Q: What does DFT (PBEsol) give for Pb substituting for Ga in GaAlO3 (space group R32) (1 in 8)?
A: The net spin moment of the cell is 0.924 μB and the largest spin moment on one atom is 0.247 μB.

Task: estimate the DFT (PBEsol) result for a germanium atom occupying an indium lattice site (GeIn) (4-fold site) in Zn3In2Te6 (space group P3m1) (site fraction 1/6) (remark: doubtful: the moment doesn't fit the electron count, so bands are partly filled on this k-mesh).
Answer: net spin moment of the cell 0.555 μB and largest spin moment on one atom 0.070 μB

Q: What does rSCAN give for a phosphorus atom occupying an oxygen lattice site (PO) (next to 2 Al and 1 Sc) in GaScAl2O6 (space group Imm2) (site fraction 1/24)?
A: The net spin moment of the cell is 1 μB and the largest spin moment on one atom is 0.306 μB.

Q: What does DFT (PBE) give for the neutral hydrogen interstitial (H_i) in HfZrTiGeO8 (space group I-4) (supercell of 24 atoms)?
A: The net spin moment of the cell is 1 μB and the largest spin moment on one atom is 0.422 μB.

Task: estimate the r2SCAN meta-GGA result for a platinum atom occupying a titanium lattice site (PtTi) in LiSrTiH6 (space group F-43m) (site fraction 1/4).
Answer: net spin moment of the cell 4 μB and largest spin moment on one atom 0.883 μB

Q: What does PBE+D3(BJ) give for a bismuth atom occupying a selenium lattice site (BiSe) (site 2 of 2) in ordered CdSe0.8Te0.2 (space group I-4m2) (doped with 25% bismuth) (remark: doubtful)?
A: The net spin moment of the cell is 0.341 μB and the largest spin moment on one atom is 0.119 μB.

Task: estimate the vdW-DF result for a niobium atom occupying a tungsten lattice site (NbW) in spinel Na2WO4 (site fraction 1/4).
Answer: net spin moment of the cell 1 μB and largest spin moment on one atom 0.232 μB

Q: What does rev-vdW-DF2 give for a rhenium atom occupying a molybdenum lattice site (ReMo) (site 3 of 3) in ordered W0.25Mo0.75S1.75Se0.25 (space group P3m1) (doped with 11.1% rhenium) (remark: doubtful)?
A: The net spin moment of the cell is 0.106 μB and the largest spin moment on one atom is 0.061 μB.

Task: estimate the DFT (PBE) result for La substituting for Sr in BaSr3F8 (space group Pm-3m) (1 in 6) (remark: doubtful: the moment doesn't fit the electron count, so bands are partly filled on this k-mesh).
Answer: net spin moment of the cell 0.854 μB and largest spin moment on one atom 0.271 μB

Task: estimate the PBE+D3(BJ) result for a neutral vacancy on the zirconium sublattice (VZr) in ordered Zr0.5Ti0.5S2 (space group P-3m1) (supercell of 24 atoms) (remark: doubtful: the moment doesn't fit the electron count, so bands are partly filled on this k-mesh).
Answer: net spin moment of the cell 2.285 μB and largest spin moment on one atom 0.238 μB

Q: What does DFT (PBE) give for a bismuth atom occupying a sulfur lattice site (BiS) (site 1 of 4) in HgMg4ZnS4Se2 (space group Cm) (site fraction 1/8)?
A: The net spin moment of the cell is 1 μB and the largest spin moment on one atom is 0.191 μB.

Task: estimate the r2SCAN meta-GGA result for a neutral vacancy on the cadmium sublattice (VCd) in ordered Cd0.5Zn0.5SnO3 (space group R3) (supercell of 40 atoms).
Answer: net spin moment of the cell 2 μB and largest spin moment on one atom 0.372 μB

Task: estimate the DFT (PBEsol) result for a neutral vacancy on the lithium sublattice (VLi) in antifluorite Li2O (supercell of 48 atoms) (remark: doubtful).
Answer: net spin moment of the cell 0.382 μB and largest spin moment on one atom 0.034 μB

Task: estimate the DFT (PBEsol) result for a zirconium atom occupying a scandium lattice site (ZrSc) (site 2 of 2) in ScAlO3 (space group R3) (site fraction 1/8).
Answer: net spin moment of the cell 0.999 μB and largest spin moment on one atom 0.137 μB

Q: What does r²SCAN+D3(BJ) give for a sulfur atom occupying a nitrogen lattice site (SN) in a sheet of BN (site fraction 1/16)?
A: The net spin moment of the cell is 1 μB and the largest spin moment on one atom is 0.048 μB.

Q: What does DFT (PBEsol) give for a neutral vacancy on the fluorine sublattice (VF) (next to 4 Cs and 2 Rb) in ordered Cs0.75Rb0.25F (space group Pm-3m) (supercell of 32 atoms)?
A: The net spin moment of the cell is 1 μB and the largest spin moment on one atom is 0.018 μB.

Q: What does rSCAN give for a neutral vacancy on the germanium sublattice (VGe) (site 1 of 2) in SnGeSiN4 (space group Pm) (supercell of 28 atoms) (remark: doubtful)?
A: The net spin moment of the cell is 4 μB.

Task: estimate the r2SCAN meta-GGA result for In substituting for Ge (site 2 of 2) in 4H-Ge (space group P63/mmc) (12.5% In) (remark: doubtful).
Answer: net spin moment of the cell 0.165 μB and largest spin moment on one atom 0.035 μB

Q: What does r2SCAN meta-GGA give for a neutral vacancy on the nitrogen sublattice (VN) (next to 1 In, 4 Sc and 1 Y) in YSc2InN4 (space group I4/mmm) (supercell of 32 atoms) (remark: doubtful)?
A: The net spin moment of the cell is 0.445 μB and the largest spin moment on one atom is 0.077 μB.

Task: estimate the HSE06+D3(BJ) result for a neutral vacancy on the arsenic sublattice (VAs) in ordered AlP0.5As0.5 (space group R3m) (supercell of 28 atoms) (remark: doubtful).
Answer: net spin moment of the cell 1 μB

Task: estimate the SCAN result for a neutral vacancy on the carbon sublattice (VC) (next to 4 Zr) in ZrSiC2 (space group P3m1) (supercell of 32 atoms) (remark: doubtful).
Answer: net spin moment of the cell 2 μB

Task: estimate the DFT (PBEsol) result for the neutral lithium interstitial (Li_i) in MgHfTa2O8 (space group P2) (supercell of 24 atoms) (remark: doubtful: the moment doesn't fit the electron count, so bands are partly filled on this k-mesh).
Answer: net spin moment of the cell 0.748 μB and largest spin moment on one atom 0.155 μB

Q: What does DFT (PBE) give for a neutral Hf vacancy (site 2 of 2) in Hf3ZrO8 (space group I-42m) (24-atom cell)?
A: The net spin moment of the cell is 4 μB and the largest spin moment on one atom is 0.399 μB.

Q: What does DFT (PBEsol) give for a neutral native hydrogen interstitial (H_i) in HCrO2 (space group Pm) (supercell of 32 atoms)?
A: The net spin moment of the cell is 1 μB and the largest spin moment on one atom is 3.185 μB.

Task: estimate the DFT (PBEsol) result for a chlorine atom occupying a sulfur lattice site (ClS) (next to 3 Mg and 1 Zn) in ordered Mg0.5Cd0.25Zn0.25S (space group R3m) (site fraction 1/16) (remark: doubtful: the moment doesn't fit the electron count, so bands are partly filled on this k-mesh).
Answer: net spin moment of the cell 0.586 μB and largest spin moment on one atom 0.085 μB

Q: What does PW91 give for an iodine atom occupying a tellurium lattice site (ITe) in a sheet of BiSbSe2Te (doped with 25% iodine) (remark: doubtful: the moment doesn't fit the electron count, so bands are partly filled on this k-mesh)?
A: The net spin moment of the cell is 0.554 μB and the largest spin moment on one atom is 0.032 μB.

Q: What does DFT (PBEsol) give for Hf substituting for Ta in ferroelectric LiTaO3 (space group R3c) (12.5% Hf)?
A: The net spin moment of the cell is 0.988 μB and the largest spin moment on one atom is 0.059 μB.

Q: What does r2SCAN meta-GGA give for a neutral F interstitial in layered LiCoO2 (space group R-3m) (28-atom cell) (remark: doubtful)?
A: The net spin moment of the cell is 1 μB and the largest spin moment on one atom is 0.397 μB.

Task: estimate the PBE+D3(BJ) result for B substituting for C in otavite (CdCO3) (space group R-3c) (25% B) (remark: doubtful).
Answer: net spin moment of the cell 0.440 μB and largest spin moment on one atom 0.170 μB

Q: What does r2SCAN meta-GGA give for a neutral vacancy on the boron sublattice (VB) (next to 5 B and 1 P) in B6P (space group R-3m) (supercell of 28 atoms) (remark: doubtful: the moment doesn't fit the electron count, so bands are partly filled on this k-mesh)?
A: The net spin moment of the cell is 0.525 μB and the largest spin moment on one atom is 0.047 μB.

Task: estimate the r2SCAN meta-GGA result for a tellurium atom occupying a chlorine lattice site (TeCl) in antiperovskite Na3OCl (site fraction 1/8).
Answer: net spin moment of the cell 1 μB and largest spin moment on one atom 0.207 μB

Q: What does TPSS give for a neutral Si vacancy (site 1 of 2) in GeSi3O8 (space group P2/m) (48-atom cell) (remark: doubtful: the moment doesn't fit the electron count, so bands are partly filled on this k-mesh)?
A: The net spin moment of the cell is 3.317 μB and the largest spin moment on one atom is 0.390 μB.